[r2SCAN meta-GGA] orthorhombic CaPtZn2(101) (space group Pnma): E_surf = 1.01 J m-2